Simulation summary

Vanadium (V, which isn't a vacancy) on Si's site next to interstitial F in 4H-SiC in P63mc (4H polytype, charge -1, spin 1/2, on the hexagonal site of Si, about Cs symmetry, nucleus: F with 2 Si at 1.87 to 1.88 Å and 1 V at 1.89 Å, part of the defect, 1.89 Å from the atom with the most spin) was studied in r2SCAN on HSE06 geometries, where its spin-up minus spin-down electron count in the atom's Voronoi cell equals 0.013 electrons.
A vacancy on the O sublattice adjacent to a Si atom occupying an Al lattice site in theta-Al2O3 (charge 0, spin 1/2, on the Al site with 4 O at a mean 1.77 Å and the O site with 3 Al at a mean 1.79 Å, about C1 symmetry, nucleus: O with 1 Si at 1.70 Å and 2 Al at 1.88 to 1.94 Å, 4.27 Å from the atom with the most spin) was studied in r2SCAN on HSE06 geometries, where its spin-up minus spin-down electron count in the atom's Voronoi cell equals 0.031 electrons.
Within PBEsol on HSE06 geometries, a Sr atom occupying a Zr lattice site adjacent to a Si atom occupying a Zr lattice site in monoclinic ZrO2 (charge -1, spin 1/2, about C1 symmetry, nucleus: Si with 4 O at 1.62 to 1.69 Å, part of the defect, 3.07 Å from the atom with the most spin) (remark: this charge is never the stable one) is found to have a spin-up minus spin-down electron count in the atom's Voronoi cell of 0.001 electrons.
Within PBEsol on HSE06 geometries, an Au atom occupying a Ga lattice site in GaAs (charge 0, spin 1, about C3v symmetry, nucleus: Ga with 4 As at 2.43 to 2.46 Å, 3.97 Å from the atom with the most spin, mean of 3 alike) (remark: the ground state is unsure; sensitive to the k-mesh) is found to have a spin-up minus spin-down electron count in the atom's Voronoi cell of 0.013 electrons.
Within PBEsol on HSE06 geometries, a Si-on-N antisite adjacent to an O atom occupying a N lattice site in beta-Si3N4 (charge -1, spin 1/2, on the N site with 3 Si at a mean 1.74 Å and the N site with 3 Si at a mean 1.74 Å, about C1 symmetry, nucleus: Si with 1 O at 1.66 Å, 2 N at 1.73 to 1.75 Å and 1 Si at 2.17 Å, 3.22 Å from the atom with the most spin) is found to have a spin-up minus spin-down electron count in the atom's Voronoi cell of 0.021 electrons.
A vacancy on the O sublattice adjacent to an Al atom occupying a Hf lattice site in HfO2 in Pca2_1, no. 29 (charge +2, spin 1/2, on the O site with 4 Hf at a mean 2.18 Å, about C1 symmetry, nucleus: Hf with 7 O at 2.04 to 2.50 Å, 2.5 Å from the atom with the most spin) was studied in PBEsol on HSE06 geometries (remark: the electron may be partly the host's own), where its spin-up minus spin-down electron count in the atom's Voronoi cell equals -0.004 electrons.
A Co atom occupying a La lattice site in A-type La2O3 (charge -2, spin 1, about C1 symmetry, nucleus: La with 7 O at 2.38 to 2.76 Å, 4.78 Å from the atom with the most spin) was studied in PBEsol on HSE06 geometries, where its spin-up minus spin-down electron count in the atom's Voronoi cell equals 0.003 electrons.
Within DD-PBE0 on HSE06 geometries, a vacancy on the O sublattice adjacent to a Ta atom occupying a Hf lattice site in HfZrO4 in Pc, no. 7 (polar orthorhombic phase, Hf and Zr in alternate (001) planes, charge -2, spin 1/2, on the O site with 1 Hf and 2 Zr at a mean 2.11 Å, about C1 symmetry, nucleus: Zr with 6 O at 2.03 to 2.31 Å, 3.06 Å from the atom with the most spin) is found to have a spin-up minus spin-down electron count in the atom's Voronoi cell of 0.077 electrons.
A Re atom occupying a Zn lattice site in ZnO (charge +3, spin 1, about C3v symmetry, nucleus: Re with 5 O at 1.86 to 2.10 Å, part of the defect and with the most spin) was studied in DD-PBE0 on HSE06 geometries, where its spin-up minus spin-down electron count in the atom's Voronoi cell equals 1.467 electrons.
Within PBEsol on HSE06 geometries, a Mn atom occupying a Si lattice site in Si2N2O in Cmc2_1, no. 36 (charge -2, spin 5/2, about C1 symmetry, nucleus: Si with 3 N at 1.64 to 1.75 Å and 1 O at 1.65 Å, 3.01 Å from the atom with the most spin, mean of 2 alike) is found to have a spin-up minus spin-down electron count in the atom's Voronoi cell of 0.018 electrons.
Within HSE06, a vacancy on the Sn sublattice adjacent to a Nb atom occupying a Sn lattice site in tetragonal rutile SnO2 (charge -2, spin 1/2, about C1 symmetry, nucleus: Sn with 6 O at 1.93 to 2.12 Å, 2.1 Å from the atom with the most spin) is found to have a spin-up minus spin-down electron count in the atom's Voronoi cell of -0.005 electrons, an atomic s spin population ρ_s (PAW sphere) of -0.004 electrons, a l = 1 component of the spin population in the atom's PAW sphere of -0.007 electrons, a d-projected spin magnetization within the atom's PAW sphere of -0.001 electrons and a f-orbital spin population in the atom's PAW sphere of 0.002 electrons.
F in an interstitial position adjacent to a Te substitutional in Si (charge 0, spin 1/2, about C3v symmetry, nucleus: Si with 4 Si at 2.35 to 2.36 Å, 3.68 Å from the atom with the most spin, mean of 6 alike) was studied in DD-PBE0 on HSE06 geometries (remark: the cell is far too small for this state; sensitive to the k-mesh), where its spin-up minus spin-down electron count in the atom's Voronoi cell equals 0.011 electrons.
A Si atom occupying an In lattice site adjacent to an O atom occupying a P lattice site in InP (charge +1, spin 1/2, about Cs symmetry, nucleus: In with 4 P at 2.55 to 2.59 Å, 4.19 Å from the atom with the most spin, mean of 2 alike) was studied in DD-PBE0 on HSE06 geometries (remark: this charge is never the stable one), where its spin-up minus spin-down electron count in the atom's Voronoi cell equals 0.007 electrons.
A Ta atom occupying a Si lattice site in zinc-blende SiGe in F-43m, no. 216 (an ordered alloy, charge -1, spin 1, about Td symmetry, nucleus: Ta with 4 Ge at 2.52 Å, part of the defect and with the most spin) was studied in DD-PBE0 on HSE06 geometries, where its spin-up minus spin-down electron count in the atom's Voronoi cell equals 1.263 electrons.
Within r2SCAN on HSE06 geometries, a Hf atom occupying an Y lattice site adjacent to a F atom occupying an O lattice site in cubic Y2O3 in Ia-3, no. 206 (charge -2, spin 1, on the Y site with 6 O at a mean 2.28 Å, about C1 symmetry, nucleus: Y with 6 O at 2.24 to 2.39 Å, 3.79 Å from the atom with the most spin) is found to have a spin-up minus spin-down electron count in the atom's Voronoi cell of 0.134 electrons.
Within DD-PBE0 on HSE06 geometries, F in an interstitial position adjacent to a Mo atom occupying an In lattice site in cubic In2O3 (charge 0, spin 1, on the In site with 6 O at a mean 2.19 Å, about C1 symmetry, nucleus: Mo with 6 O at 1.96 to 2.17 Å and 1 F at 2.07 Å, part of the defect and with the most spin) is found to have a spin-up minus spin-down electron count in the atom's Voronoi cell of 1.647 electrons.
A F atom occupying an O lattice site adjacent to a B atom occupying a Mg lattice site in MgO (charge -1, spin 1/2, about Cs symmetry, nucleus: F with 4 Mg at 1.88 to 2.18 Å, part of the defect, 2.55 Å from the atom with the most spin) was studied in r2SCAN on HSE06 geometries, where its spin-up minus spin-down electron count in the atom's Voronoi cell equals 0.012 electrons.
A monovacancy adjacent to a Ga substitutional in Ge (at the measured lattice, charge -2, spin 1/2, about Cs symmetry, nucleus: Ge with 4 Ge at 2.45 to 2.52 Å, 2.52 Å from the atom with the most spin, mean of 2 alike) was studied in DD-PBE0 on HSE06 geometries (remark: probably depends on the cell's size; sensitive to the k-mesh), where its spin-up minus spin-down electron count in the atom's Voronoi cell equals 0.054 electrons.
Si on Al's site next to a vacancy of N in wurtzite AlN in P63mc (charge +1, spin 1/2, about Cs symmetry, nucleus: Si with 3 N at 1.79 to 1.80 Å, part of the defect and with the most spin) was studied in HSE06, where its spin-up minus spin-down electron count in the atom's Voronoi cell equals 0.344 electrons, its atomic s spin population ρ_s (PAW sphere) equals 0.074 electrons, its l = 1 component of the spin population in the atom's PAW sphere equals 0.114 electrons and its d-projected spin magnetization within the atom's PAW sphere equals 0.004 electrons.
Within r2SCAN on HSE06 geometries, a Sn atom occupying a Si lattice site adjacent to a Ga atom occupying a Si lattice site in α-quartz SiO2 in P3_221, no. 154 (charge 0, spin 1/2, about C1 symmetry, nucleus: Si with 4 O at 1.60 to 1.62 Å, 4.68 Å from the atom with the most spin) is found to have a spin-up minus spin-down electron count in the atom's Voronoi cell of 0.000 electrons.